{"compound": "rhombohedral CoLa2", "space_group": "R-3m, No. 166", "method": "DFT (r2SCAN)", "reflectivity at 450 nm [%]": 56, "reflectivity at 550 nm [%]": 57, "reflectivity at 633 nm [%]": 55, "reflectivity at 650 nm [%]": 55}
{"compound": "HfTiAu4", "space_group": "P4/mmm", "method": "DFT (r2SCAN)", "reflectivity at 450 nm [%]": 47, "reflectivity at 550 nm [%]": 50, "reflectivity at 633 nm [%]": 49, "reflectivity at 650 nm [%]": 49}
{"compound": "monoclinic TiHf2C2", "space_group": "C2/m, No. 12", "method": "DFT (r2SCAN)", "reflectivity at 450 nm [%]": 40, "reflectivity at 550 nm [%]": 40, "reflectivity at 633 nm [%]": 43, "reflectivity at 650 nm [%]": 44}
{"compound": "orthorhombic Cu3Pd2Sr3", "space_group": "Cmcm, No. 63", "method": "DFT (r2SCAN)", "reflectivity at 450 nm [%]": 43, "reflectivity at 550 nm [%]": 45, "reflectivity at 633 nm [%]": 49, "reflectivity at 650 nm [%]": 49}
{"compound": "orthorhombic IrMgP", "space_group": "Pnma, No. 62", "method": "DFT (r2SCAN)", "reflectivity at 450 nm [%]": 39, "reflectivity at 550 nm [%]": 39, "reflectivity at 633 nm [%]": 46, "reflectivity at 650 nm [%]": 48}
{"compound": "monoclinic Ga5Y2", "space_group": "C2/m, No. 12", "method": "DFT (r2SCAN)", "reflectivity at 450 nm [%]": 55, "reflectivity at 550 nm [%]": 52, "reflectivity at 633 nm [%]": 52, "reflectivity at 650 nm [%]": 53}
{"compound": "rhombohedral AuPdRh2Sc4", "space_group": "R-3m, No. 166", "method": "DFT (r2SCAN)", "reflectivity at 450 nm [%]": 30, "reflectivity at 550 nm [%]": 41, "reflectivity at 633 nm [%]": 59, "reflectivity at 650 nm [%]": 59}
{"compound": "monoclinic Au2Pt4La3", "space_group": "C2/m, No. 12", "method": "DFT (r2SCAN)", "reflectivity at 450 nm [%]": 48, "reflectivity at 550 nm [%]": 48, "reflectivity at 633 nm [%]": 46, "reflectivity at 650 nm [%]": 46}
{"compound": "monoclinic SnNiSc2", "space_group": "P2_1/m, No. 11", "method": "DFT (r2SCAN)", "reflectivity at 450 nm [%]": 45, "reflectivity at 550 nm [%]": 47, "reflectivity at 633 nm [%]": 52, "reflectivity at 650 nm [%]": 53}
{"compound": "Hf3Ga5", "space_group": "Cmcm", "method": "DFT (r2SCAN)", "reflectivity at 450 nm [%]": 52, "reflectivity at 550 nm [%]": 50, "reflectivity at 633 nm [%]": 51, "reflectivity at 650 nm [%]": 52}
{"compound": "monoclinic CuCa2Si2", "space_group": "C2/m, No. 12", "method": "DFT (r2SCAN)", "reflectivity at 450 nm [%]": 46, "reflectivity at 550 nm [%]": 43, "reflectivity at 633 nm [%]": 41, "reflectivity at 650 nm [%]": 40}
{"compound": "tetragonal AlZr2Sc", "space_group": "I4/mmm, No. 139", "method": "DFT (r2SCAN)", "reflectivity at 450 nm [%]": 58, "reflectivity at 550 nm [%]": 58, "reflectivity at 633 nm [%]": 61, "reflectivity at 650 nm [%]": 60}
{"compound": "cubic ZnCu4Ca", "space_group": "F-43m, No. 216", "method": "DFT (r2SCAN)", "reflectivity at 450 nm [%]": 55, "reflectivity at 550 nm [%]": 63, "reflectivity at 633 nm [%]": 62, "reflectivity at 650 nm [%]": 61}
{"compound": "Ca2AgGa2", "space_group": "P4/mbm", "method": "DFT (r2SCAN)", "reflectivity at 450 nm [%]": 62, "reflectivity at 550 nm [%]": 64, "reflectivity at 633 nm [%]": 69, "reflectivity at 650 nm [%]": 69}
{"compound": "rhombohedral SnTiSe2", "space_group": "R-3m, No. 166", "method": "DFT (r2SCAN)", "reflectivity at 450 nm [%]": 38, "reflectivity at 550 nm [%]": 53, "reflectivity at 633 nm [%]": 52, "reflectivity at 650 nm [%]": 50}
{"compound": "Sc2Mg2AgAu2Zn", "space_group": "P-4m2", "method": "DFT (r2SCAN)", "reflectivity at 450 nm [%]": 36, "reflectivity at 550 nm [%]": 48, "reflectivity at 633 nm [%]": 59, "reflectivity at 650 nm [%]": 62}
{"compound": "rhombohedral Sn3Bi2Te6", "space_group": "R3m, No. 160", "method": "r2SCAN+rVV10", "reflectivity at 450 nm [%]": 69, "reflectivity at 550 nm [%]": 62, "reflectivity at 633 nm [%]": 59, "reflectivity at 650 nm [%]": 59}
{"compound": "tetragonal AgNi3Y2Si4", "space_group": "P-4m2, No. 115", "method": "DFT (r2SCAN)", "reflectivity at 450 nm [%]": 45, "reflectivity at 550 nm [%]": 44, "reflectivity at 633 nm [%]": 48, "reflectivity at 650 nm [%]": 49}
{"compound": "tetragonal ordered HfPdCuIn0.5Ga0.5", "space_group": "P-4m2, No. 115", "method": "DFT (r2SCAN)", "reflectivity at 450 nm [%]": 36, "reflectivity at 550 nm [%]": 43, "reflectivity at 633 nm [%]": 55, "reflectivity at 650 nm [%]": 57}
{"compound": "tetragonal GaZnPdIr", "space_group": "P4mm, No. 99", "method": "DFT (r2SCAN)", "reflectivity at 450 nm [%]": 41, "reflectivity at 550 nm [%]": 49, "reflectivity at 633 nm [%]": 54, "reflectivity at 650 nm [%]": 55}
{"compound": "tetragonal Pt2BaP2", "space_group": "I4/mmm, No. 139", "method": "DFT (r2SCAN)", "reflectivity at 450 nm [%]": 42, "reflectivity at 550 nm [%]": 50, "reflectivity at 633 nm [%]": 52, "reflectivity at 650 nm [%]": 51}
{"compound": "cubic CuCoZr2", "space_group": "Fm-3m, No. 225", "method": "DFT (r2SCAN)", "reflectivity at 450 nm [%]": 41, "reflectivity at 550 nm [%]": 45, "reflectivity at 633 nm [%]": 49, "reflectivity at 650 nm [%]": 51}
{"compound": "rhombohedral Sc2SbS", "space_group": "R3m, No. 160", "method": "DFT (r2SCAN)", "reflectivity at 450 nm [%]": 40, "reflectivity at 550 nm [%]": 46, "reflectivity at 633 nm [%]": 46, "reflectivity at 650 nm [%]": 46}
{"compound": "AlCr2Se4", "space_group": "Fd-3m", "method": "DFT (r2SCAN)", "reflectivity at 450 nm [%]": 22, "reflectivity at 550 nm [%]": 28, "reflectivity at 633 nm [%]": 25, "reflectivity at 650 nm [%]": 25}
{"compound": "tetragonal Sn2PdMgLa", "space_group": "I-4m2, No. 119", "method": "DFT (r2SCAN)", "reflectivity at 450 nm [%]": 50, "reflectivity at 550 nm [%]": 49, "reflectivity at 633 nm [%]": 50, "reflectivity at 650 nm [%]": 50}
{"compound": "tetragonal MgY2", "space_group": "P4/mmm, No. 123", "method": "DFT (r2SCAN)", "reflectivity at 450 nm [%]": 56, "reflectivity at 550 nm [%]": 49, "reflectivity at 633 nm [%]": 47, "reflectivity at 650 nm [%]": 48}
{"compound": "CaMnCoC2", "space_group": "I-4m2", "method": "DFT (r2SCAN)", "reflectivity at 450 nm [%]": 40, "reflectivity at 550 nm [%]": 39, "reflectivity at 633 nm [%]": 38, "reflectivity at 650 nm [%]": 40}
{"compound": "orthorhombic Ag4LaCa2", "space_group": "Immm, No. 71", "method": "DFT (r2SCAN)", "reflectivity at 450 nm [%]": 61, "reflectivity at 550 nm [%]": 63, "reflectivity at 633 nm [%]": 66, "reflectivity at 650 nm [%]": 67}
{"compound": "orthorhombic IrNb5Ta6", "space_group": "Immm, No. 71", "method": "DFT (r2SCAN)", "reflectivity at 450 nm [%]": 53, "reflectivity at 550 nm [%]": 56, "reflectivity at 633 nm [%]": 59, "reflectivity at 650 nm [%]": 60}
{"compound": "tetragonal AuCu2", "space_group": "I4/mmm, No. 139", "method": "DFT (r2SCAN)", "reflectivity at 450 nm [%]": 57, "reflectivity at 550 nm [%]": 68, "reflectivity at 633 nm [%]": 75, "reflectivity at 650 nm [%]": 77}
{"compound": "tetragonal Ga2PdRhLa", "space_group": "P4/nmm, No. 129", "method": "DFT (r2SCAN)", "reflectivity at 450 nm [%]": 48, "reflectivity at 550 nm [%]": 56, "reflectivity at 633 nm [%]": 59, "reflectivity at 650 nm [%]": 59}
{"compound": "HoCo6Ge6", "space_group": "P6/mmm", "method": "DFT (r2SCAN)", "reflectivity at 450 nm [%]": 47, "reflectivity at 550 nm [%]": 47, "reflectivity at 633 nm [%]": 46, "reflectivity at 650 nm [%]": 45}